a free-standing (100) film of 8 cation layers cut from tetragonal (P42/nmc) HfO2 (indexed on a 3.6 × 3.6 × 5.2 Å cell, with 3 HCl taken up on each face per 37 Å² cell) was studied in r²SCAN+rVV10 (remark: not checked against measurements), where its cation layer 1–2 spacing change vs. bulk (layer 1 at surface, avg. of both sides) equals -11.2 %, its cation layer 2–3 spacing change vs. bulk (layer 1 at surface, avg. of both sides) equals 6.8 %, its cation layer 3–4 spacing change vs. bulk (layer 1 at surface, avg. of both sides) equals -2.2 % and its cation layer 4–5 spacing change vs. bulk (layer 1 at surface, avg. of both sides) equals 1.4 %.